DFT results

compound, symmetry, system, theory, remark, result
InAlN2, Pna21, N on In's site, r2SCAN with HSE06 band edges, -, unpaired-spin count for q = +2 0.00; unpaired-spin count for q = 0 0.00; unpaired-spin count for q = -1 1
DyMn6Sn6 (10-11), #191, "outermost layer 2 Sn, subsurface 3 Mn", r2SCAN meta-GGA, 4f moments left out, local magnetic moment of the topmost Mn atoms 4.04 μB
Ba2Cu2Cd2S5, #12, "vacant sulfur site, site at 0 0 0, multiplicity 2, Wyckoff letter a", HSE06 hybrid DFT, further charges may be stable, E(+2/0) - E_VBM 1.05 eV; E_CBM - E(+2/0) 1.14 eV
Co21Ge2B6, Fm-3m, "(110) surface, ending in 5 Co over 2 B", r2SCAN meta-GGA, -, work function 4.79 eV